Relaxed structures from a DFT study of randomly placed Al vacancies in Ni3Al (Pm-3m); 12.0 per 100 lattice sites, or 48% of the Al sites, begun with parallel moments

They can include metastable forms, forms that only their symmetry keeps from distorting, and reference structures, such as a clean host or a free molecule. Many lattices were held, and may come from another functional. Learned potentials proposed many of the starting structures, and made any amorphous part.

A periodic cell (27 Al and 156 Ni atoms, net moment 41.8 μB), relaxed in PBEsol with the lattice free:
183
Lattice="-0.0255 -9.3861 -7.3783 -0.0495 -5.8982 10.5261 -14.0741 -0.0535 0.0299" pbc="T T T"
Al -3.949 -9.35 -7.165
Al -6.319 -9.113 -6.018
Ni -2.306 -9.199 -5.597
Ni -4.492 -7.356 -5.57
Ni -10.782 -8.449 -5.25
Ni -8.995 -6.8 -5.257
Ni -0.191 -8.347 -5.215
Ni -12.562 -10.127 -5.053
Ni -8.415 -9.082 -4.627
Ni -0.815 -10.573 -4.364
Ni -4.442 -9.433 -4.429
Ni -6.681 -7.272 -4.414
Ni -2.069 -4.965 -3.882
Al -10.775 -6.54 -3.653
Ni -8.842 -5.038 -3.66
Ni -12.529 -8.191 -3.606
Ni -2.517 -8.089 -3.556
Ni -0.358 -6.619 -3.598
Ni -8.593 -11.068 -3.338
Al -6.541 -9.443 -3.16
Ni -4.82 -11.342 -3.065
Ni -4.612 -7.106 -3.121
Al -10.346 -9.109 -3.042
Ni -12.554 -10.442 -2.784
Ni -8.554 -7.291 -2.822
Ni -2.627 -10.417 -2.698
Ni -0.472 -8.931 -2.646
Ni -6.641 -5.49 -2.553
Ni -4.324 -4.853 -2.154
Ni -10.713 -4.68 -2.16
Ni -2.089 -3.079 -2.245
Ni -0.482 -11.346 -2.077
Ni -0.365 -4.8 -2.053
Ni -12.543 -6.334 -2.025
Ni -2.392 -6.272 -1.985
Ni -4.544 -9.051 -1.928
Ni -10.452 -11.008 -1.772
Ni -8.402 -9.401 -1.663
Ni -6.494 -7.673 -1.59
Ni -6.722 -11.265 -1.472
Ni -4.226 -2.706 -1.365
Ni -2.532 -12.73 -1.273
Ni -12.271 -8.58 -1.316
Ni -8.605 -5.383 -1.26
Ni -10.434 -6.929 -1.158
Ni -2.347 -8.537 -1.115
Al -6.548 -3.258 -1.134
Ni -0.4 -7.034 -1.007
Ni -4.412 -6.764 -0.766
Al -10.868 -2.74 -0.819
Ni -4.15 -10.917 -0.75
Al -0.181 -2.97 -0.598
Ni -12.368 -4.591 -0.44
Ni -2.441 -4.394 -0.402
Ni -12.307 -10.828 -0.223
Ni -1.879 -10.763 -0.203
Al -0.109 -9.222 -0.237
Ni -8.417 -7.568 -0.19
Al -7.404 -13.169 -0.057
Al -13.997 -12.593 -0.098
Al -10.36 -9.191 -0.112
Ni -8.751 -3.426 -0.068
Al -10.607 -12.651 -0.014
Ni -8.733 -11.05 0.014
Ni -6.594 -9.478 -0.026
Al -6.529 -5.822 -0.009
Ni -2.416 -1.858 -0.009
Ni -12.367 -6.846 0.332
Ni -4.662 -4.398 0.331
Ni -7.414 -1.447 0.273
Ni -4.144 -8.696 0.485
Ni -2.357 -6.711 0.486
Ni -0.409 -5.163 0.502
Ni -10.898 -0.889 0.63
Ni -0.283 -0.823 0.639
Ni -3.67 -13.428 0.829
Ni -5.546 -11.903 0.788
Ni -5.048 -2.023 0.84
Ni -12.552 -2.713 1.102
Ni -8.606 -5.627 1.29
Ni -10.519 -4.051 1.314
Ni -6.87 -3.727 1.285
Ni -1.656 -12.502 1.405
Ni -12.324 -9.035 1.447
Ni -1.911 -8.983 1.391
Ni -13.838 -14.406 1.533
Ni -14.064 -10.819 1.543
Ni -6.829 -7.618 1.532
Ni -10.362 -7.31 1.453
Ni -0.23 -7.27 1.511
Ni -3.547 -10.91 1.564
Ni -8.727 -9.177 1.63
Ni -4.503 -6.495 1.637
Ni -1.012 -3.122 1.6
Ni -12.355 -12.574 1.664
Ni -10.645 -10.826 1.671
Ni -9.103 -12.83 1.798
Ni -9.147 -1.852 1.754
Ni -10.952 -14.555 1.869
Ni -7.356 -11.121 1.87
Ni -12.521 -5.055 1.925
Ni -5.57 -9.604 2.02
Ni -2.775 -4.767 1.972
Ni -3.126 -1.984 2.314
Ni -1.88 -14.58 2.584
Ni -5.47 -13.629 2.555
Ni -4.893 -3.593 2.61
Ni -6.664 -1.783 2.621
Ni -2.25 -7.043 2.919
Al -6.726 -5.524 2.872
Ni -12.384 -7.235 3.04
Ni -0.548 -5.241 2.966
Ni -8.715 -3.863 3.008
Ni -3.306 -12.715 3.081
Ni -1.767 -10.784 3.107
Al -3.626 -8.983 3.062
Al -0.136 -8.966 3.152
Al -10.352 -5.702 3.214
Al -0.218 -12.667 3.299
Ni -12.466 -10.795 3.328
Ni -8.598 -7.334 3.291
Al -10.625 -8.89 3.405
Ni -13.403 -3.126 3.381
Al -10.953 -2.712 3.355
Al -10.787 -12.675 3.499
Ni -5.415 -11.391 3.489
Ni -9.073 -10.913 3.461
Ni -7.285 -9.288 3.48
Ni -5.592 -7.476 3.474
Ni -9.107 -14.631 3.645
Ni -12.615 -14.422 3.599
Al -7.434 -12.79 3.56
Ni -4.264 -5.379 3.828
Al -1.969 -3.353 3.832
Ni -12.506 -5.192 4.249
Ni -6.682 -3.593 4.291
Ni -3.461 -10.847 4.683
Ni -0.156 -7.017 4.658
Ni -2.133 -5.605 4.748
Ni -1.919 -8.936 4.76
Ni -5.368 -9.293 4.858
Ni -3.784 -7.409 4.942
Ni -8.231 -5.463 4.86
Ni -1.994 -12.654 5.023
Ni -0.303 -10.843 4.98
Ni -12.651 -9.053 4.984
Ni -12.619 -12.533 5.119
Ni -7.249 -11.013 5.102
Ni -10.809 -10.815 5.099
Ni -8.934 -9.242 5.178
Ni -7.175 -7.621 5.217
Ni -11.7 -6.998 5.419
Ni -5.944 -5.711 5.41
Ni -10.488 -4.894 5.447
Ni -0.266 -4.47 5.381
Ni -12.257 -3.202 5.501
Ni -8.788 -3.331 5.574
Ni -9.425 -7.14 5.975
Ni -4.998 -3.614 6.011
Ni -5.177 -11.209 6.147
Ni -3.74 -5.538 6.352
Ni -1.955 -7.253 6.507
Al -3.729 -9.176 6.584
Ni -10.845 -9.018 6.556
Al -0.403 -9.043 6.594
Ni -12.662 -10.759 6.703
Al -6.871 -9.334 6.762
Ni -5.239 -7.459 6.986
Ni -13.568 -6.845 6.996
Ni -12.213 -4.996 7.076
Ni -1.558 -5.113 7.365
Ni -9.251 -5.301 7.491
Ni -7.478 -6.941 7.552
Ni -5.615 -5.183 7.73
Ni -11.056 -7.031 7.757
Ni -8.915 -8.893 8.045
Ni -12.681 -8.886 8.123
Ni -3.351 -6.551 8.444
Ni -0.966 -7.002 8.73
Ni -9.239 -6.945 9.347
Ni -7.496 -5.268 9.298
Ni -5.698 -6.774 9.36
Ni -12.697 -6.969 9.519

A periodic cell (27 Al and 156 Ni atoms, net moment 51.2 μB), relaxed in PBEsol with the lattice free:
183
Lattice="-9.3512 -7.8986 -3.7466 -6.1581 4.6549 9.5967 -3.3295 11.2487 -5.6584" pbc="T T T"
Ni -10.734 1.937 -6.933
Ni -8.914 3.615 -6.892
Ni -12.419 3.728 -6.675
Ni -10.577 5.394 -6.612
Ni -8.753 7.044 -6.525
Ni -6.933 8.637 -6.454
Ni -10.758 0.045 -5.475
Ni -8.891 1.699 -5.381
Ni -7.069 3.352 -5.313
Ni -12.417 1.828 -5.209
Ni -10.551 3.5 -5.081
Ni -8.754 5.172 -5.005
Ni -14.061 3.657 -4.884
Ni -5.16 8.364 -4.889
Ni -12.22 5.302 -4.79
Ni -10.369 6.98 -4.713
Ni -8.56 8.592 -4.676
Al -3.278 9.873 -4.668
Ni -6.739 10.229 -4.619
Al -9.099 -3.688 -4.129
Ni -7.24 -2.045 -4.089
Ni -10.746 -1.855 -3.867
Al -8.908 -0.225 -3.825
Ni -7.07 1.436 -3.741
Ni -5.247 3.063 -3.688
Al -12.389 -0.046 -3.595
Ni -10.543 1.595 -3.546
Ni -8.715 3.229 -3.48
Al -3.444 4.777 -3.546
Al -6.887 4.966 -3.469
Ni -14.044 1.759 -3.315
Ni -5.073 6.595 -3.349
Al -12.21 3.396 -3.241
Ni -10.346 5.059 -3.154
Ni -8.576 6.738 -3.123
Ni -6.748 8.314 -3.091
Ni -4.957 9.976 -2.986
Ni -13.875 5.219 -2.946
Al -12.021 6.89 -2.878
Ni -10.187 8.591 -2.855
Ni -8.357 10.142 -2.811
Ni -6.57 11.795 -2.729
Al -15.546 7.022 -2.65
Ni -9.099 -5.588 -2.53
Ni -7.238 -3.946 -2.498
Ni -5.448 -2.317 -2.453
Ni -10.751 -3.766 -2.288
Ni -8.892 -2.113 -2.224
Ni -7.051 -0.494 -2.162
Ni -5.263 1.165 -2.117
Ni -3.441 2.785 -2.051
Ni -12.392 -1.938 -2.012
Ni -1.587 4.472 -2.02
Ni -10.54 -0.316 -1.946
Ni -8.71 1.324 -1.898
Ni -6.9 2.969 -1.85
Ni -5.105 4.638 -1.776
Ni -3.237 6.358 -1.76
Ni -12.2 1.471 -1.683
Ni -10.337 3.13 -1.621
Ni -8.522 4.81 -1.591
Ni -6.719 6.469 -1.531
Ni -4.886 8.107 -1.504
Ni -13.869 3.307 -1.398
Ni -12.019 4.972 -1.306
Ni -10.168 6.691 -1.26
Ni -8.388 8.275 -1.23
Ni -6.562 9.904 -1.192
Ni -15.514 5.095 -1.1
Ni -13.661 6.798 -1.035
Ni -11.824 8.471 -0.941
Ni -10.024 10.029 -0.928
Ni -8.215 11.701 -0.897
Ni -1.73 -0.926 -0.754
Ni -17.23 6.924 -0.793
Ni -15.351 8.599 -0.755
Ni -6.368 13.348 -0.845
Ni -10.743 -5.712 -0.74
Al -8.901 -4.016 -0.665
Ni -7.042 -2.353 -0.585
Al -12.395 -3.87 -0.474
Ni -5.252 -0.76 -0.521
Ni -3.403 0.89 -0.497
Ni -10.546 -2.182 -0.402
Ni -1.613 2.56 -0.441
Ni -8.674 -0.581 -0.338
Ni -6.87 1.022 -0.271
Ni -5.08 2.699 -0.235
Al -3.239 4.404 -0.19
Ni -12.206 -0.396 -0.116
Ni -10.346 1.213 -0.086
Ni -8.508 2.861 -0.023
Ni -6.721 4.542 0.028
Ni -13.878 1.382 0.149
Ni -4.896 6.201 0.093
Al -12.07 2.985 0.199
Al -10.112 4.766 0.24
Ni -8.327 6.391 0.316
Ni -15.487 3.207 0.445
Al -6.511 8.031 0.379
Ni -13.669 4.879 0.489
Ni -11.833 6.582 0.543
Ni -17.112 4.982 0.746
Ni -8.243 9.804 0.667
Al -6.366 11.448 0.714
Al -15.306 6.706 0.784
Ni -13.448 8.395 0.857
Ni -9.855 11.581 0.949
Ni -8.024 13.236 1.016
Ni -1.576 0.639 1.127
Ni -16.964 8.505 1.105
Ni -10.549 -4.114 1.156
Ni -8.686 -2.417 1.215
Ni -15.112 10.139 1.15
Ni -5.038 0.795 1.303
Ni -12.196 -2.283 1.435
Ni -3.226 2.449 1.383
Ni -10.353 -0.678 1.473
Ni -8.531 0.952 1.501
Ni -6.702 2.598 1.567
Ni -4.889 4.285 1.64
Ni -13.847 -0.507 1.721
Ni -12.02 1.119 1.763
Ni -10.165 2.786 1.771
Ni -8.322 4.441 1.849
Ni -6.521 6.094 1.918
Ni -15.506 1.322 1.981
Ni -11.836 4.62 2.05
Ni -4.682 7.754 2.012
Ni -13.664 2.953 2.056
Ni -10.007 6.312 2.089
Ni -8.208 7.927 2.173
Ni -17.105 3.16 2.294
Ni -15.271 4.784 2.344
Ni -6.351 9.579 2.296
Ni -13.431 6.446 2.38
Ni -11.643 8.126 2.393
Ni -9.827 9.739 2.457
Ni -8.013 11.364 2.585
Ni -13.267 9.913 2.805
Ni -11.449 11.5 2.819
Ni -9.639 13.13 2.879
Ni -10.363 -2.551 3.055
Ni -8.542 -0.961 3.106
Al -6.712 0.626 3.073
Ni -4.873 2.338 3.202
Ni -13.859 -2.391 3.277
Ni -12.018 -0.773 3.328
Al -10.172 0.881 3.376
Ni -8.329 2.505 3.42
Ni -15.468 -0.56 3.523
Al -6.507 4.181 3.505
Ni -13.635 1.052 3.589
Ni -11.835 2.707 3.63
Ni -4.676 5.864 3.562
Al -9.993 4.363 3.68
Ni -8.172 5.995 3.761
Al -6.38 7.651 3.829
Ni -15.272 2.869 3.875
Ni -13.435 4.523 3.923
Ni -11.646 6.178 3.987
Al -9.814 7.771 3.997
Ni -8.018 9.498 4.128
Ni -11.4 9.657 4.322
Ni -9.627 11.319 4.443
Ni -10.176 -1.049 4.945
Ni -8.319 0.573 5.007
Ni -6.521 2.217 5.036
Ni -4.674 3.926 5.111
Al -15.453 -2.404 5.158
Ni -13.595 -0.836 5.186
Ni -11.808 0.796 5.224
Ni -9.979 2.43 5.28
Ni -8.166 4.076 5.333
Ni -6.336 5.756 5.412
Ni -11.631 4.265 5.565
Ni -9.796 5.9 5.636
Ni -8 7.552 5.704
Al -9.928 0.475 6.844
Ni -8.134 2.126 6.903
Al -6.332 3.77 6.895
Al -9.765 3.971 7.222
Ni -7.939 5.667 7.242

A periodic cell (27 Al and 156 Ni atoms, net moment 52.9 μB), relaxed in PBEsol with the lattice free:
183
Lattice="-2.6562 10.5569 0.0077 -0.0092 -0.0132 -13.927 -12.6015 -4.1781 -0.0125" pbc="T T T"
Ni -0.38 0.667 -13.924
Ni -1.982 2.52 -13.923
Ni -5.421 2.815 -13.921
Al -12.454 3.27 -13.914
Ni -7.006 4.679 -13.911
Ni -14.074 5.173 -13.902
Al -3.396 7.609 -13.856
Ni -9.354 -2.145 -12.279
Ni -5.29 4.653 -12.252
Ni -12.326 5.078 -12.256
Ni -8.425 8.116 -12.266
Ni -11.298 -3.659 -12.212
Ni -12.827 -1.745 -12.165
Al -3.938 -0.759 -12.153
Ni -7.418 -0.547 -12.242
Ni -10.916 -0.26 -12.228
Ni -2.071 0.833 -12.179
Ni -5.576 1.08 -12.229
Ni -9.036 1.33 -12.237
Ni -3.711 2.693 -12.209
Ni -7.168 2.953 -12.238
Ni -10.66 3.157 -12.201
Ni -14.225 3.347 -12.178
Ni -1.886 4.26 -12.209
Ni -8.789 4.757 -12.208
Ni -10.417 6.597 -12.232
Ni -3.222 9.429 -12.175
Ni -12.568 1.512 -12.15
Ni -5.127 7.769 -12.149
Ni -5.437 2.846 -10.552
Ni -3.621 4.479 -10.555
Ni -7.021 4.69 -10.572
Ni -7.559 -2.25 -10.519
Ni -11.147 -1.869 -10.454
Ni -5.705 -0.666 -10.496
Al -9.19 -0.411 -10.491
Ni -0.392 0.691 -10.464
Ni -3.813 0.975 -10.475
Ni -7.282 1.205 -10.511
Ni -10.796 1.407 -10.48
Ni -1.941 2.639 -10.462
Ni -8.912 3.037 -10.511
Al -12.441 3.318 -10.508
Ni -10.532 4.903 -10.508
Ni -14.103 5.157 -10.491
Ni -8.637 6.472 -10.542
Al -12.189 6.769 -10.486
Al -3.379 7.511 -10.502
Ni -6.752 7.987 -10.469
Ni -1.677 5.733 -10.408
Ni -4.876 9.582 -10.441
Ni -11.29 -3.632 -8.773
Ni -9.353 -2.083 -8.768
Ni -12.857 -1.691 -8.777
Ni -3.958 -0.806 -8.778
Ni -7.431 -0.51 -8.769
Ni -2.098 0.832 -8.781
Ni -5.551 1.087 -8.797
Ni -9.04 1.343 -8.795
Ni -12.534 1.489 -8.836
Ni -3.688 2.751 -8.847
Ni -7.15 2.953 -8.822
Ni -10.667 3.159 -8.804
Ni -14.196 3.391 -8.773
Ni -5.3 4.538 -8.843
Ni -8.797 4.759 -8.797
Ni -12.307 5.037 -8.77
Al -6.903 6.324 -8.765
Ni -10.356 6.605 -8.774
Ni -8.516 8.189 -8.757
Ni -3.414 5.907 -8.684
Ni -5.006 7.848 -8.734
Ni -3.16 9.479 -8.744
Ni -11.11 -1.941 -7.057
Al -9.214 -0.368 -7.057
Ni -3.834 0.934 -7.058
Al -2.091 2.615 -7.081
Al -5.343 2.864 -7.055
Al -12.436 3.267 -7.062
Ni -7.566 -2.225 -7.026
Ni -5.692 -0.654 -7.039
Al -12.565 -0.043 -7.039
Ni -0.391 0.698 -7.041
Ni -7.265 1.211 -7.044
Ni -10.767 1.483 -7.049
Al -8.899 3.054 -7.028
Ni -7.018 4.634 -7.003
Ni -10.523 4.896 -7.034
Ni -14.055 5.164 -7.044
Ni -1.72 5.827 -7.045
Ni -5.122 6.137 -7.009
Ni -8.655 6.47 -7.016
Al -12.142 6.754 -7.034
Ni -3.293 7.734 -7.023
Ni -6.756 8.051 -7
Ni -4.883 9.633 -7.032
Ni -11.261 -3.653 -5.3
Ni -9.341 -2.085 -5.288
Ni -12.83 -1.803 -5.294
Ni -3.962 -0.779 -5.294
Ni -7.423 -0.507 -5.294
Ni -10.936 -0.236 -5.256
Ni -2.098 0.8 -5.296
Ni -5.549 1.067 -5.292
Ni -9.038 1.33 -5.273
Ni -12.546 1.605 -5.251
Ni -3.679 2.661 -5.257
Ni -7.148 2.904 -5.277
Ni -10.671 3.187 -5.268
Ni -14.176 3.447 -5.297
Ni -1.814 4.204 -5.27
Ni -5.272 4.501 -5.271
Ni -8.783 4.774 -5.281
Ni -12.292 5.033 -5.297
Ni -3.389 6.011 -5.303
Ni -6.902 6.336 -5.293
Ni -10.387 6.614 -5.28
Ni -5.008 7.899 -5.305
Ni -8.5 8.19 -5.292
Ni -3.145 9.497 -5.299
Ni -7.594 -2.23 -3.509
Ni -11.096 -1.957 -3.517
Al -5.699 -0.647 -3.505
Al -9.176 -0.389 -3.499
Ni -12.684 -0.121 -3.52
Ni -0.359 0.657 -3.523
Ni -3.802 0.95 -3.503
Ni -7.294 1.206 -3.497
Ni -10.816 1.462 -3.511
Ni -1.941 2.492 -3.519
Al -5.428 2.793 -3.481
Al -8.922 3.044 -3.519
Al -12.428 3.356 -3.498
Ni -3.53 4.34 -3.525
Ni -7.039 4.616 -3.521
Ni -10.548 4.905 -3.507
Ni -14.055 5.195 -3.527
Ni -1.682 5.912 -3.518
Al -5.151 6.199 -3.524
Al -8.661 6.476 -3.491
Al -12.153 6.747 -3.524
Ni -3.252 7.761 -3.533
Ni -6.766 8.05 -3.5
Al -4.877 9.622 -3.515
Ni -12.816 -1.834 -1.78
Ni -10.925 -0.25 -1.768
Ni -12.555 1.596 -1.79
Ni -14.19 3.47 -1.756
Ni -1.823 4.201 -1.779
Ni -8.796 4.735 -1.751
Ni -3.394 6.032 -1.774
Ni -6.901 6.304 -1.758
Ni -4.973 7.882 -1.775
Ni -11.235 -3.675 -1.735
Ni -9.34 -2.127 -1.707
Ni -3.941 -0.783 -1.735
Ni -7.449 -0.516 -1.722
Ni -2.082 0.799 -1.738
Ni -5.555 1.067 -1.712
Ni -9.047 1.348 -1.73
Ni -3.679 2.665 -1.741
Ni -7.159 2.938 -1.711
Ni -10.673 3.186 -1.743
Ni -5.285 4.535 -1.698
Ni -12.307 5.075 -1.697
Ni -10.44 6.608 -1.726
Ni -8.502 8.191 -1.713
Ni -3.139 9.497 -1.734
Al -6.61 7.9 -0.06
Ni -7.607 -2.232 -0.02
Ni -11.063 -2.002 -0.025
Ni -5.668 -0.676 -0.009
Ni -9.195 -0.391 -0.022
Al -12.658 -0.115 -0.037
Ni -3.813 0.949 -0.019
Ni -7.297 1.212 -0.021
Ni -10.769 1.472 -0.02
Ni -8.904 3.083 -0.008
Ni -3.572 4.436 0.001
Ni -10.577 4.878 -0.011
Ni -1.701 5.886 -0.024
Al -8.723 6.404 -0.028
Ni -4.882 9.623 0.006
